rev-vdW-DF2 predicts that Al(dmap)I adsorbed on Al-terminated θ-CuAl2(001) (dmap: 1-dimethylamino-2-propoxide) has a d_max(C-N) within the adsorbate of 1.49 Å and a d(Al–I) in the adsorbate of 2.61 Å. rev-vdW-DF2 gives surface-bound Al(CH3CH(CH2)CH3)2(Me-amd) on Al3Sc(111) terminated by both aluminum and scandium atoms (Me-amd: N,N'-dimethylacetamidinate) a d_max(C-N) within the adsorbate of 1.48 Å and a d(Al–N) in the adsorbate of 2.07 Å. rev-vdW-DF2 predicts that Ni(dmap)2 adsorbed on Ni-terminated δ-Ni2Si(100) (axes b < a < c) (dmap: 1-dimethylamino-2-propoxide) has a d_max(C-N) within the adsorbate of 1.49 Å. rev-vdW-DF2 predicts that Al(Me-amd)(CH3)2 surface species on Al/Ir-terminated IrAl(110) (Me-amd: N,N'-dimethylacetamidinate) has a d_max(C-N) within the adsorbate of 1.48 Å and a d_C–C of the adsorbed species of 1.50 Å.